Computed values

When bcc Mo (-1.5% uniaxial strain along [001]) is calculated with AM05, the in-plane ρλ product is 5.819 10⁻¹⁶ Ω m², the out-of-plane (c-axis) ρλ product is 5.666 10⁻¹⁶ Ω m², the strain energy is 5.143 meV per atom and the uniaxial stress σ (positive in tension) is -6.886 GPa. We ran PBEsol on SrIrGe3 (strontium iridium germanide) in I4mm, no. 107 and found that its V/N is 19.9 Å³/atom. When intermetallic TiTaCoAl5 in P4/mmm, no. 123 is calculated with HSE06 (remark: not the ground state), the bulk modulus K is 125 GPa. When Mg3BeSe4 (magnesium beryllium selenide) in P-43m, no. 215 is calculated with SOGGA, the mean electronic dielectric constant ε_∞ is 5.212, the directionally averaged long-wavelength refractive index is 2.283 and the birefringence n_∥ − n_⊥ relative to the optic axis is 0.000. We ran r2SCAN+rVV10 on Sn2Ge3SeTe4 in R3m and found that its lattice constant a is 4.233 angstrom, its unit-cell edge length c is 54.47 angstrom, its theoretical density is 6.156 g/cm³, its avg. NN distance r_NN is 2.867 angstrom, its min. Sn–1NN distance is 2.833 angstrom and its d_max from Sn to its first coordination shell is 3.267 angstrom. We ran MACE-MPA-0 (machine-learned potential) on intermetallic Ti4RhCu in Cmmm, no. 65 and found that its bulk modulus K is 166 GPa. When Ga4TeSeS2 in Cm, no. 8 is calculated with LDA, the E_form is -0.55 eV/atom. We ran DD-r2SCANH on H3SBr in R3m, no. 160 (+1.5% uniaxial strain along [1-100]) and found that its computed band-gap energy is 6.85 eV. We ran BLYP on Ni2AuSn2 in P3m1 and found that its DOS within ~0.2 eV of E_F is 0.492 states/eV per atom. When Pt2Mo-type MoNi2 is calculated with PBEsol, the V/N is 11.9 Å³/atom. When MgCu2GeTe3Se in Cm, no. 8 is calculated with HSE06, the E_form is -0.45 eV/atom. When PtAg3 in Pm-3m (+2% biaxial strain in the (111) plane) is calculated with r2SCAN+SOC, the DOS within ~0.2 eV of E_F is 0.292 states/eV per atom, the strain energy is 8.175 meV per atom and the average of the two in-plane principal stresses (tension taken as positive) is 3.751 GPa. When In2GaF5 (indium gallium fluoride) in I4mm, no. 107 (-1% uniaxial strain along [110]) is calculated with HSE06, the computed direct band gap is 3.491 eV. When Mg5ZnSe6 (magnesium zinc selenide) in Cm, no. 8 is calculated with WC, the direction-averaged hole mass m_h (harmonic mean) is 0.473 m0 and the formation energy referenced to the R3m phases of MgSe and ZnSe is 5.925 meV per atom. When trigonal BaSi2 in P-3m1, no. 164 (+1.5% biaxial strain in the (10-10) plane) is calculated with PBEsol, the min. optical phonon freq. at Γ (imag. as negative) is 137.4 1/cm. We ran LDA on ScAlN2 in P3m1 and found that its V/N is 11.9 Å³/atom.